Computed values

At the PBEsol on r2SCAN geometries level, the recoil ejection of HfF from the surface of initially bare amorphous HfO2, then modified (O replaced by 2 F: 2.5 per nm²) (kick along the outward normal to the group HfF as a whole, which has 2 Hf-O and 2 Hf-F bonds to the surface and whose Hf lies 1.83 Å below the highest atom, 1.19 nm² cell at 0 K) (remark: not checked against measurements; a learned potential made the glass) shows a ΔE for removal of neutral HfF to infinity (all atoms frozen) of 19.34 eV.